DFT results

formula, symmetry, system, functional, remark, result
tetragonal Ca2Ru3CoB4, P-4m2, "carbon dopant on a boron site (C_B) (next to 4 Ru), site fraction 1/16", BEEF-vdW, doubtful: it includes the strain energy of another functional's geometry, substitution energy 0.70 eV
tetragonal IrCo2Ni2Al5, P4mm, "(110) surface, 6.1 Å thick film", PBEsol, -, work function 4.93 eV